r²SCAN gives Fe incorporated on the Zn sublattice in zinc indium gallium oxide (ZnInGaO<sub>4</sub>) (#160) (ordered model, charge +2, 4 unpaired electrons) a d(Fe–O) to the closest O atom of 1.80 Å, a radial force constant of the shortest Fe–O pair of 13.0 eV/Å², a Fe–O distance (2nd to 4th nearest O atoms) of 1.89 Å, a k<sub>stretch</sub>(Fe–O) for the 2nd–4th closest O atoms to Fe of 7.5 eV/Å², a Fe–O distance (5th nearest O atom) of 2.07 Å and a bond-stretching force constant k between Fe and its 5th closest O atom of 1.8 eV/Å².

HSE gives a C–C defect pair (C<sub>O</sub>–C<sub>O</sub>) in monoclinic ZrO<sub>2</sub> (in its lowest form at each charge) (remark: not checked against measurements) a minimum principal component of the elastic dipole tensor, charge state +2, Fermi level at the valence band maximum (positive for expansion) of 2.1 eV, a P<sub>2</sub> (principal elastic dipole components ordered P<sub>1</sub> ≤ P<sub>2</sub> ≤ P<sub>3</sub>, positive = expansive), q = +2, E<sub>F</sub> = E<sub>VBM</sub> of 4.3 eV and a maximum eigenvalue of the elastic dipole tensor P<sub>ij</sub> for q = +2 and E<sub>F</sub> = E<sub>VBM</sub> (positive = expansive) of 9.7 eV.

r2SCAN+rVV10 on rescaled rev-vdW-DF2 geometries gives one Mg atom filling a monovacancy 4.4 Å beneath the Mo(110) surface (remark: the same calculation in rev-vdW-DF2 missed its lab check on pure metals) a Mg_Mo defect formation energy with chemical potentials from solid Mg and solid Mo of 0.81 eV.

RPBE ΔSCF on r2SCAN+rVV10 geometries gives a surface Ti atom (bonded to 3 O, and to 2 F of the adsorbate; 1.0 Å above the adsorbate-free surface's top heavy atom) beside reacted XeF2 (split into Xe (with no bond to the surface) and 2 × F (on Ti)) on O/TiN(111) (1 ML in bulk-continuation N sites, 1/3 of the O present as OH) (coverage 1.08 per nm²) (remark: its lab check passed, but had no case like this; an idealized termination; other products may be lower) a Ti 2p3/2 binding energy shift relative to the substrate peak of 1.60 eV.

ωB97X-D3(BJ) gives the transition state of the gas-phase ligand exchange Pt(acac)2 + Si2H6 → PtH(acac) + CH3C(O)CHC(CH3)OSiH2SiH3 (singlet path, step 2 of 2; acac: acetylacetonate) a Si-O bond distance (bond that forms during the reaction) of 2.12 Å and a Mayer bond index of the Si-O bond that the reaction creates of 0.43.

r2SCAN+rVV10 predicts that a surface Si atom (bonded to 4 Ni and Si, and to O of the adsorbate; level with the adsorbate-free surface's top heavy atom) beside intact adsorbed MoOCl4 on bare NiSi(010), in the setting Pnma, whose b is the shortest axis (coverage 0.89 per nm²) (remark: the thin slab distorts; the surface is metastable, as it has a lower form; at best metastable, as a reacted form is lower) has a minimum bond distance r<sub>min</sub>(Si–Ni) of 2.25 Å, a largest bonded Si–Ni distance of 2.43 Å, a bond length d(Si-Si) of 2.44 Å and a Si–O bond length to the adsorbate of 1.67 Å.

HSE predicts that a Fe–Ga defect pair (Fe<sub>i</sub>–Ga<sub>Si</sub>) in diamond cubic Si (#227) (charge 0, spin 3/2, about C3v symmetry, nucleus: Si with 4 Si at 2.35 to 2.39 Å and 1 Fe at 2.79 Å, 2.79 Å from the atom with the most spin, mean of 3 alike) (remark: the isotropic part lacks core polarization) has an isotropic ²⁹Si hyperfine parameter A<sub>iso</sub> of -4.97 MHz and an anisotropic ²⁹Si hyperfine constant b (A∥ = a + 2b) of 0.81 MHz.

r2SCAN ΔSCF on r2SCAN+rVV10 geometries gives a Si atom (in C3H9Si; bonded to 3 C, and to N of the surface) of the adsorbed product of the step SiMe3(NMe2) → SiMe3* + NMe2* on bare, unpassivated (10-10) AlN (coverage 1.08 per nm²) (remark: its lab check passed, but had no case like this; the product may have lower forms) a Si 2p3/2 binding energy (referenced to the vacuum level of the adsorbate-free surface, calibrated to one measured line) of 105.76 eV.

ωB97M-V//ωB97X-D3(BJ) gives gaseous GaH2Et (name: ethyldihydridogallium) (remark: not checked against measurements) a first adiabatic ionization energy of 8.74 eV, an adiabatic electron affinity (AEA) of 0.10 eV and an E(neutral) − E(anion) at the anion's equilibrium geometry of 0.75 eV.

LC-ωPBE-D3(BJ)/SMD//B3LYP-D4 predicts that the aqueous cleavage of the Si-O bond of Si(CH=CH2)(OH)2-OSiH3 (a cluster model of a low-k film or a silane's monolayer) by OH⁻ (3 further explicit waters, etchant at 1 mol/L, associative path) (remark: this method missed its lab check) has a Gibbs energy change ΔG for forming the prereaction complex from the separated reactants at 25 °C of -4.6 kJ mol⁻¹, a Gibbs free energy of the first transition state (Si-O bond formation) relative to the separated reactants at 25 °C of 52.0 kJ mol⁻¹, a Gibbs free energy change for forming the intermediate adduct from the separated reactants at 25 °C of 27.4 kJ mol⁻¹, a ΔG of TS2 vs. separated reactants (Si–O cleavage, 25 °C) of 40.5 kJ mol⁻¹ and a free energy of the product complex with respect to the isolated reactants at 25 °C of -2.2 kJ mol⁻¹.

HSE06 on r2SCAN+rVV10 geometries gives layered hexagonal (held flat) AlN with Zn on 16.7% of the cation sites and Ti on 16.7% of the cation sites (stress-free, one quasi-random Al32Zn8Ti8N48 cell) (remark: not checked against measurements) a relative energy (wurtzite phase = 0) of 153.7 meV per formula unit.

DD-RSH-CAM gives Ga incorporated on the Zn sublattice in zinc-blende ZnSe (#216) (remark: a lower state may be missing; a charge may not be stable; a further charge may be stable; this method missed its lab check) a highest stable charge q of 1 e and a lowest stable net charge of -1 e.

binary-encounter-Bethe (BEB) theory on Hartree-Fock orbitals with an ωB97M-V threshold gives gaseous SnF2Cl (name: chlorodifluorotin) (remark: not checked against measurements) an electron energy at the peak of the ionisation cross section of 86 eV.

r²SCAN predicts that Mn incorporated on the Hf sublattice in HfSiO<sub>4</sub> (#141) (in its lowest form at each charge) (remark: not checked against measurements) has a relaxation volume in charge state 0 of -6.0 Å³.

r2SCAN + harmonic transition-state theory gives a-Al<sub>2</sub>O<sub>3</sub>/a-InGaZn<sub>4</sub>O<sub>7</sub> interface with a nearby oxygen vacancy (2.2 Å into the amorphous InGaZn4O7 from interface 1, total charge +2, reaction: H in the O vacancy + H on a nearby anion → the vacancy + H2) (remark: one path at one site in one model; only H's modes are counted; no tunnelling; not checked against measurements) a reverse H/D kinetic isotope effect at 125 °C of 1.8 and a reverse H/D kinetic isotope effect at 400 °C of 1.8.

r2SCAN+rVV10 gives one Cu adatom on freestanding perfect 1H-WSe<sub>2</sub> monolayer with the in-plane lattice expanded by 4% biaxially (remark: not checked against measurements) a through-sheet diffusion barrier from where the atom lands of 0.98 eV.

r²SCAN predicts that N-vacancy-assisted migration of N-site Ru in titanium aluminum nitride (TiAlN<sub>2</sub>) (#141) (an ordered alloy) (remark: not checked against measurements; a lower path may be missing; activation energies built on it missed their lab check) has an E<sub>m</sub> (3D) of 3.82 eV and a highest saddle-point energy for solute jumps, relative to the most stable solute–vacancy pair of 3.82 eV.

r2SCAN+rVV10 gives an MFM capacitor at V = 0 (film: Pca21 Hf<sub>0.5</sub>Zr<sub>0.5</sub>O<sub>2</sub> (001), both electrodes: NbN (111) with N termination) (8 cation planes thick, ordered alloy, rock-salt NbN strained to fit the film, abrupt single-domain model, polarization counted from cubic fluorite) (remark: not checked against measurements; an electrode reconstructed) an electric field across the film thickness (negative when opposing the polarisation) of 8.1 MV/cm.

r2SCAN+rVV10 predicts that the reaction CH3* + H* → CH4(g) (recombinative desorption) at two neighbouring top atoms (Ga-CH3 and Ga-H) on otherwise hydrogen-terminated GaN(0001) surface with one substitutional silicon atom on the nearest same-sublattice top-layer site not bonded to the reaction site (H on three top atoms in four, 1.05 nm² cell) (remark: its electronic state is in doubt) has a ΔZPE of reaction (to separated products) of 0.02 eV.

PBEsol (partly with r2SCAN force constants) + T-matrix and Boltzmann transport predicts that Cu at an interstitial site in 3C-SiC (#216) (charge +1, no free-carrier scattering, 1e20 defects/cm³) (remark: the same calculation in r2SCAN missed its lab check on dopants that give free carriers; the defect's scattering is probably a little low) has a mode-averaged phonon-defect scattering rate at 2 THz with only the interatomic force constants (IFCs) perturbed of 0.098 ns⁻¹, a mode-averaged phonon-defect scattering rate at 3 THz with only the interatomic force constants (IFCs) perturbed of 0.58 ns⁻¹, a mode-averaged phonon-defect scattering rate at 4 THz with only the interatomic force constants (IFCs) perturbed of 2.2 ns⁻¹, a mode-averaged phonon-defect scattering rate at 6 THz with only the interatomic force constants (IFCs) perturbed of 16 ns⁻¹, a mode-averaged phonon-defect scattering rate at 8 THz with only the interatomic force constants (IFCs) perturbed of 64 ns⁻¹ and a mode-averaged phonon-defect scattering rate at 12 THz with only the interatomic force constants (IFCs) perturbed of 87 ns⁻¹.

r2SCAN-D4//PBE0-D3(BJ) predicts that the gas-phase reaction HfBr(OMe)3 → Hf(OMe)3 + Br (remark: not checked against measurements) has a bond-breaking enthalpy at 298 K of 450.3 kJ mol⁻¹.

r²SCAN gives C (Fd-3m) (in tension along [210], other stresses relaxed) a lateral strain ε<sub>lat</sub> parallel to [001] at 15% axial extension of -1.1 % and a lateral strain ε<sub>lat</sub> parallel to [001] at 17.5% axial extension of -1.2 %.

rev-vdW-DF2//r2SCAN+rVV10 gives the removal of one surface atom as Ni(g) on S-covered Ni(111) at a coverage of 1.6 S atoms/nm², starting from the clean surface (0.62 nm² cell) (remark: not checked against measurements; an upper bound; its electronic state is in doubt) a removal energy of the most easily removed site found, with surface species providing any ligands of 5.80 eV.

rev-vdW-DF2 gives Ir(CH<sub>2</sub>CHCH<sub>2</sub>)(CO)<sub>3</sub>* → Ir(CO)<sub>3</sub>* + CH<sub>2</sub>CHCH<sub>2</sub>* on Si-terminated IrSi(011) (lattice parameters b < a < c) (remark: this method missed its lab check) an activation energy (E<sub>a</sub>) relative to the adsorbed reactant state of 0.30 eV and a transition-state energy referenced to the vapour-phase reactant of -2.63 eV.

ωB97M(2)//PBE0-D3(BJ) gives the gas-phase reaction CH3CH(CH3)NHCCH → CH3CHCH2 + CHCNH2 (remark: not checked against measurements) a reaction enthalpy Δ<sub>r</sub>H at T = 298 K of 82.8 kJ mol⁻¹.

r2SCAN on r2SCAN+rVV10 geometries gives a Cl atom (in Cl2Si; bonded to Si; one of 2 alike) of reacted SiCl2 (turned into Cl2HOSi (with OH from the slab, on Si)) on (101) face of alpha-cristobalite SiO<sub>2</sub> carrying 4.9 hydroxyls per square nanometre as single silanols (coverage 0.61 per nm²) (remark: other products may be lower) a ground-state q<sub>Bader</sub>(Cl) of -0.74 e, a Cl Bader charge (core-hole state, incl. hole charge) of 0.03 e, an increase in the adsorbate's Bader electron population with the core hole (an overestimate of the charge transfer) of 0.52 and a range of initial-state Cl 2p3/2 core-level shifts among like atoms (max − min) of 0.09 eV.

scalar-relativistic r2SCAN predicts that an isolated pair of neutral He and Ca atoms (lowest electronic state found, spin-unrestricted) has a number of spin-up minus spin-down electrons with the atoms 0.6 Å apart of 0.00, a number of spin-up minus spin-down electrons with the atoms 0.7 Å apart of 0.00, a number of spin-up minus spin-down electrons with the atoms 0.8 Å apart of 0.00, a number of spin-up minus spin-down electrons with the atoms 0.9 Å apart of 0.00, a number of spin-up minus spin-down electrons with the atoms 1 Å apart of 0.00 and a number of spin-up minus spin-down electrons with the atoms 1.1 Å apart of 0.00.

r2SCAN + Landauer transport predicts that the (30-35) twin boundary in WC-type MoP (remark: this method missed its lab check on pure metals' clean boundaries) has a RA product of 1.77 fΩ m², a mean electron reflectance of 55.9 % and a conductance per area from the Landauer formula of 0.3154 ×10¹⁵ S/m².

LAK on r2SCAN geometries predicts that an In atom (bonded to 5 O at 2.10 to 2.13 Å) in amorphous In-Ga-Zn oxide (In:Ga:Zn = 4:1:1) (defect-free, quenched sample 2) (remark: such values missed their lab check, which had only other elements; a learned potential made the glass) has a QCC C_Q for In-115 of -139 MHz.

B2GP-PLYP-D3(BJ)//ωB97X-D3(BJ) gives the dissociative (e,2e) ionization of gas-phase FeI<sub>2</sub>(CO)<sub>3</sub> to CO⁺ and neutral FeI<sub>2</sub>(CO)<sub>2</sub> (remark: not checked against measurements; a ground state's spin is unsure) a thermochemical threshold E<sub>th</sub>(0 K) of 14.45 eV.

r2SCAN-D4//ωB97X-D3(BJ) predicts that the gas-phase dissociative electron attachment e⁻ + SiEt4 → SiEt3 + C2H5⁻ (remark: not checked against measurements) has a thermochemical threshold E<sub>th</sub>(0 K) of 3.84 eV.

rev-vdW-DF2 gives adsorbed HCl on Si-terminated NiSi<sub>2</sub>(111) (remark: this method missed its lab check on binding energies) a Gibbs free energy change on adsorption (harmonic) at 200 °C and 10 Pa of 0.74 eV, a Gibbs free energy change on adsorption (harmonic) at 300 °C and 10 Pa of 0.92 eV and a Gibbs free energy change on adsorption (harmonic) at 400 °C and 10 Pa of 1.11 eV.